Computed values

Q: What does r2SCAN on HSE06 geometries give for B on C's site next to Si on C's site in C in Fd-3m (charge 0, spin 1/2, about C3v symmetry, nucleus: C with 4 C at 1.53 to 1.55 Å, 2.31 Å from the atom with the most spin, mean of 3 alike) (remark: in a test radical the isotropic part was over 25% off the all-electron value)?
A: The ¹³C Fermi contact term a is 26.5 MHz and the b(¹³C) (where A∥ = a + 2b) is 6.08 MHz.

Q: What does r2SCAN meta-GGA give for a Zn atom (bonded to 4 O at 1.89 to 2.12 Å) in gallium zinc oxide (amorphous, 1 Ga per 2 Zn) (defect-free, melt-quenched sample 7) (remark: such values missed their lab check; a learned potential made the glass)?
A: The C_Q(⁶⁷Zn) is 21.1 MHz and the asymmetry η<sub>Q</sub> of the quadrupole coupling tensor is 0.61.

Q: What does r2SCAN+rVV10 give for a single aluminum adatom on aluminum (111) with nickel on a quarter of the top-layer lattice sites (remark: a lower site may have been missed; the adatom is metastable, as it's lower once it enters or rearranges the surface; the adatom is partly embedded, or the surface buckles under it; the clean slab's structure differs between functionals; the added element's arrangement is assumed)?
A: The energy change on exchange with a surface atom is -0.705 eV.

Q: What does HISS give for interstitial H in amorphous Ga-Zn oxide (Ga:Zn = 1:1) (162-atom sample no. 7, Fermi level at the conduction band minimum, against ½H2) (remark: a learned potential made the glass; the activation energy is too high, to judge by measurements)?
A: The E<sub>form</sub>,min + E<sub>mig</sub> (long-range), charge +1 is 1.22 eV.

Task: estimate the B3LYP-D4/C-PCM with no outer waters result for [Ta(H<sub>3</sub>SiO<sub>4</sub>)<sub>2</sub>(OH)<sub>4</sub>]− in water (octahedral, singlet, ligand bound by 2 O, protonated at O ×6; ligand, in any protonation state: silicate).
Answer: largest harmonic vibrational wave number ν̃ 3836 cm-1

Q: What does ωB97M-V/SMD//B3LYP-D4 give for the first activated complex formed as HF splits the silicon–germanium bond of SiF<sub>3</sub>-Ge(GeH<sub>3</sub>)<sub>3</sub> (a cluster mimicking SiGe) in aqueous solution (3 further explicit waters, etchant at 1 mol/L, associative path; at this point: Si-F forms and H transfer)?
A: The Wiberg bond index (WBI) for the Si-Ge bond to the departing group is 0.92, the IAO net charge q(Si) of the central atom is 1.69 e, the IAO atomic charge on the departing Ge atom is -0.20 e and the WBI(Si–F, forming) is 0.15.

Task: estimate the HSE06 on r2SCAN geometries result for an In atom (neighbours O at 2.12, 2.12, 2.15 and 2.29 Å; H at 2.05 Å; nearest metal Zn at 3.21 Å; 2.05 Å from the defect) at an O vacancy with one H 2.2 Å away (charge 0; as H on metal; the missing O was bonded to 2 In and 1 Ga; the metals nearest to the vacant site are Ga at 1.7 Å, In at 2.0 Å, In at 2.4 Å, Ga at 3.4 Å and Zn at 3.5 Å) in amorphous In-Ga-Zn oxide (In:Ga:Zn = 3:1:2) (remark: not checked against measurements; a learned potential made the glass; this method's Ga and In couplings were 30 to 70% too small in two measured radicals; the isotropic part lacks core polarization; this form is never the stable one in HSE06).
Answer: ¹¹⁵In Fermi contact hyperfine coupling 271 MHz, smallest-magnitude principal value of the ¹¹⁵In hyperfine tensor 245 MHz, principal ¹¹⁵In hyperfine coupling constant of intermediate magnitude 250 MHz and ¹¹⁵In HFCC (largest-magnitude principal component) 320 MHz

Task: estimate the HISS result for a Ge dangling bond with three Ge back-bonds in the near-interface region of Ge(001) covered by Al<sub>2</sub>O<sub>3</sub> (0.6 Å into the Ge from interface 2, the lower (001) face of Ge against Al2O3, total charge 0, reaction: among the atoms of Ge• + HCl, a step that breaks O-Al, Al-Cl, O-H and Al-Cl and forms Ge-Cl, Ge-H and Al-O) (remark: one path at one site in one model; not checked against measurements).
Answer: energy of reaction (final minus initial state) 2.17 eV

Q: What does ωB97X-D3(BJ) give for the RhCl3·HN(CH3)2 adduct preceding gas-phase protolysis to Rh(N(CH3)2)Cl2 and HCl (singlet spin state)?
A: The distance between the H and Cl atoms that become bonded in the reaction is 2.52 Å and the H-Cl MBO (bond formed on reaction) is 0.04.

Q: What does DFT (PBEsol) give for V<sub>Co</sub>-mediated Pd<sub>Co</sub> diffusion in alpha-Co (path: the lowest for long-range travel) (remark: a rival form or path lies close; the same calculation in RPBE missed its lab check)?
A: The migration volume ΔV<sub>m</sub> = ∂E<sub>m</sub>/∂P is 1.6 Å^3, the dE_m/dε for in-plane biaxial strain, (001) plane (ε > 0 in tension) is -22 meV/%, the lowest (signed) strain coefficient of the migration energy among orientations, under uniaxial tension along [100] is -44 meV/% and the maximum strain derivative of the migration barrier over orientations, uniaxial stress along [100] (tensile strain positive) is 53 meV/%.

Q: What does DFT-LDA give for In-doped wurtzite GaN with In on 16.7% of cation sites ((0001)-oriented film at 0% epitaxial strain, biaxial, one Ga<sub>40</sub>In<sub>8</sub>N<sub>48</sub> special quasirandom structure, uniform switching through the hexagonal layered (h-BN-type) phase) (remark: the same calculation in r2SCAN+rVV10 missed its lab check; real films switch at far lower fields)?
A: The forward intrinsic coercive field (maximum-slope estimate from the switching path) is 44.9 MV/cm and the intrinsic coercive field from the maximum slope of the switching path, backward is 44.8 MV/cm.

Task: estimate the LAK ΔSCF on r2SCAN geometries result for a Zn atom (neighbours O at 1.94, 2.00 and 2.00 Å; H at 1.61 Å; nearest metal Ga at 2.81 Å; 1.61 Å from the defect) at an O vacancy with one H 2.2 Å away (charge -1; as H on metal; the missing O was bonded to 1 In, 1 Ga and 1 Zn; the metals nearest to the vacant site are In at 1.6 Å, Ga at 1.7 Å, Zn at 2.5 Å, Zn at 2.7 Å and Ga at 3.7 Å) in amorphous InGaZnO<sub>4</sub> (remark: not checked against measurements; a learned potential made the glass; metals trap two of the electrons, and in HSE06 such forms are almost never as stable as charge +1; without the cell's charged background, about 0.2 eV higher per unit of positive charge).
Answer: zinc 2p core-level binding energy minus its mean value in the film without defects 0.24 eV

Q: What does PBEsol on r2SCAN geometries give for In solute in MoN in Pnma, orthorhombic (Δμ<sub>i</sub> ≤ 0 and vacancy E<sub>f</sub> ≥ 0 as the only bounds on the rich limits, no limits from other compounds) (remark: the same calculation in r2SCAN missed its lab check; the perfect host can distort, which makes this less sure; this route is in doubt)?
A: The equilibrium E<sub>a</sub> for Mo-vacancy-assisted diffusion from the ground-state site, Mo-rich is 3.75 eV and the N-rich equilibrium activation enthalpy of diffusion via V_Mo, with its most stable site as the zero of energy is 2.68 eV.

Q: What does r2SCAN molecular dynamics give for the recoil ejection of MoCl from the surface of Cl-modified Mo(110) (7.2 Cl nm⁻² added to the bare surface) (collective kick of the MoCl unit (shared ligands in) along the surface normal, outward, 10 Mo–Mo, 1 Mo–Cl and 2 Cl–Mo bonds to the surface, Mo at −1.90 Å relative to the highest atom, 0.84 nm² cell, 0 K, one 10.42 eV trajectory)?
A: The restoring force on the MoCl group at t = 14.59 fs is 4.06 eV/Å, the restoring force on the MoCl group at t = 30 fs is 4.49 eV/Å, the restoring force on the MoCl group at t = 44.56 fs is 2.64 eV/Å, the restoring force on the MoCl group at t = 67.12 fs is 2.23 eV/Å, the restoring force on the MoCl group at t = 88.94 fs is 2.04 eV/Å and the restoring force on the MoCl group at t = 115.12 fs is 1.77 eV/Å.

Task: estimate the HSE06 hybrid DFT result for an O vacancy with added NH near the interface of SiO2 on Si(001) (model 2) (0.2 angstroms inside the SiO<sub>2</sub> (amorphous) from interface 1) (remark: one site in one model; the passivant doesn't stay bonded at the defect).
Answer: net spin magnetic moment in charge state -2 0.00 μ_B

Task: estimate the optB88-vdW//rev-vdW-DF2 result for Ir(C<sub>2</sub>H<sub>4</sub>)<sub>2</sub>(acac) adsorbed on Ir(111) precovered with 6.2 CH<sub>3</sub> per nm² (1.61 nm² cell, acac: acetylacetonate) (remark: the same calculation in rev-vdW-DF2 missed its lab check on clean surfaces).
Answer: adsorption energy, with more negative values meaning stronger binding -0.98 eV

Task: estimate the PBEsol on HSE06 geometries result for the C–Y complex (CO–YZr) in HfZrO<sub>4</sub> in Pc, monoclinic (polar orthorhombic phase, Hf and Zr in alternate (001) planes, charge 0, spin 1/2, on the O site with 2 Hf and 1 Zr at a mean 2.11 Å, about C1 symmetry, nucleus: Hf with 6 O at 2.09 to 2.38 Å and 1 C at 2.21 Å, 2.21 Å from the atom with the most spin) (remark: this charge is never the stable one).
Answer: ∫(ρ↑ − ρ↓) dV over the atom's Voronoi cell 0.070 electrons

Q: What does DD-RSH-CAM give for Rh on Zn's site in MgZnSe2 in P-4m2 (an ordered alloy)?
A: The shortest Rh–Se separation, defect charge -1 is 2.53 Å and the off-center distance of the Rh dopant, charge state -1 is 0.33 Å.

Task: estimate the harmonic transition-state theory on rev-vdW-DF2 result for the reaction Ru(C2H5)Cp(CO)2* → RuCp(CO)2* + C2H5* on Ru(0001) precovered with 5.0 C2H5 per nm² (1.59 nm² surface supercell) (remark: this method missed its lab check on clean surfaces' barriers; the layer rearranges into a higher form than its reference, and a lower one may exist; the search may have missed a lower arrangement of the layer; any barrier to entering the layer is left out; may be too fast, as any rise to the separated fragments isn't counted).
Answer: log10 of the reactive sticking probability at 300 °C, assuming no blocking by the layer -3.9

Task: estimate the r2SCAN meta-GGA result for an O atom (bonded to 3 Ga; 3.88 Å from the defect) at an O vacancy holding two H (charge +2; as one H on metal and a hydroxyl; the missing O was bonded to 2 Ga and 1 Zn; nearest metals Ga at 1.7 Å, Zn at 2.0 Å, Ga at 2.5 Å, Zn at 2.9 Å and Ga at 3.1 Å) in gallium zinc oxide (amorphous, 2 Ga per 1 Zn) (remark: not checked against measurements; a learned potential made the glass; includes a lasting rearrangement of the glass; without the cell's charged background, about 0.2 eV higher per unit of positive charge; with the core hole its sign may differ).
Answer: initial-state contribution to the O 1s binding energy shift from the average over O atoms in the defect-free film 0.02 eV and defect-induced initial-state shift in the O 1s binding energy of the same atom 0.01 eV

Q: What does HSE06 ΔSCF on r2SCAN+rVV10 geometries give for an F atom (bonded to Ga and In of the surface) of reacted ClF3 (split into Cl (on As and In), F (on Ga), F (on In) and F (on Ga and In)) on bare (110) face of In<sub>0.5</sub>Ga<sub>0.5</sub>As (surface coverage 0.69 nm⁻²) (remark: its lab check passed, but had no case like this; the alloy is an ordered stand-in; other products may be lower)?
A: The E<sub>B</sub>(F 1s) (adsorbate-free surface E<sub>vac</sub> = 0, calibrated to one experimental line) is 688.82 eV.

Q: What does r2SCAN on HSE06 geometries give for the F–H complex (F<sub>O</sub>–H<sub>i</sub>) in HfSiO<sub>4</sub> in I4<sub>1</sub>/amd, tetragonal (charge -1, spin 1/2, about C1 symmetry, nucleus: O with 1 Si at 1.65 Å and 2 Hf at 2.16 to 2.22 Å, 4.43 Å from the atom with the most spin) (remark: this charge is never the stable one)?
A: The ∫(ρ↑ − ρ↓) dV over the atom's Voronoi cell is 0.002 electrons.

Task: estimate the CCSD(T)//ωB97X-D3(BJ) result for the gas-phase protolysis AlH2(C2H5) + H2 → AlH3 + C2H6 (remark: the same calculation in ωB97M-V missed its lab check on activation energies).
Answer: enthalpy of activation at 298 K (singlet pathway, from separated reactants) 106.0 kJ mol⁻¹

Q: What does LAK on r2SCAN geometries give for an O atom (bonded to 2 In and 2 Zn; 3.78 Å from the defect) at an O vacancy holding one H (charge +1; as H on metal; the missing O was bonded to 2 In and 2 Zn; nearest metals Zn at 1.8 Å, In at 2.0 Å, In at 2.5 Å, Zn at 2.7 Å and In at 3.5 Å) in non-crystalline In–Ga–Zn oxide with [In]:[Ga]:[Zn] = 2:1:3 (remark: such values missed their lab check; a learned potential made the glass)?
A: The ¹⁷O NMR quadrupolar coupling parameter C_Q is 2.40 MHz.